Computed values

formula	symmetry	theory	remark	result
Fm-3m KCl(100) on Fm-3m HfO2(111)	-	r²SCAN+rVV10	-	ideal work of separation 0.350 J/m^2; shortest nearest-neighbour distance across the interface 2.64 Å; interface dipole (ID) -1.27 eV
interface between Sc3Mo and a-HfO2	-	r²SCAN with HSE06 band edges	a learned potential made the glass; doubtful	p-type Schottky barrier height 4.54 eV
cubic BaZrO3(110)/rhombohedral LaSb5O12(10-14)	-	r²SCAN+rVV10	-	ideal work of separation 1.45 J/m^2; shortest nearest-neighbour distance across the interface 1.89 Å; interface dipole (ID) -0.769 eV
orthorhombic Y2Zn5Si	Cmcm	r²SCAN	-	incompressibility 90 GPa
fcc Cu(100)/rock-salt SrPo(100)	-	r²SCAN+rVV10	this method failed a lab check: work of separation	ideal work of separation 1.13 J/m^2
Re deposited on AlSb(001)	-	r²SCAN	-	interfacial energy σ 1.40 J/m^2
cubic ScS(100)/tetragonal Ba3SiO5(001)	-	r²SCAN+rVV10	-	shortest nearest-neighbour distance across the interface 1.90 Å; interface dipole (ID) 3.28 eV
hexagonal TaSi2(0001)/orthorhombic CaZrO3(010), coincidence cell 2	-	r²SCAN+rVV10	-	shortest nearest-neighbour distance across the interface 1.73 Å; interface dipole (ID) 1.05 eV
R-3c ScBO3(10-14) on P41212 TeO2(100)	-	r²SCAN+rVV10	-	ideal work of separation 0.805 J/m^2; shortest nearest-neighbour distance across the interface 2.16 Å; interface dipole (ID) 1.34 eV
cubic LiCl(100)/orthorhombic Pb3O4(100) stack	-	r²SCAN+rVV10 with HSE06 band edges	-	valence band lineup (LiCl measured from Pb3O4) -1.32 eV; conduction band lineup (LiCl measured from Pb3O4) 4.83 eV
R-3m CsICl2(01-12) on I-42d ZnSnP2(101)	-	r²SCAN+rVV10	-	ideal work of separation 0.566 J/m^2; shortest nearest-neighbour distance across the interface 2.11 Å; interface dipole (ID) -0.375 eV
cubic Rb3AuO(110)/fluorite CaF2(110)	-	r²SCAN+rVV10	-	ideal work of separation 0.629 J/m^2; shortest nearest-neighbour distance across the interface 2.23 Å; interface dipole (ID) -1.94 eV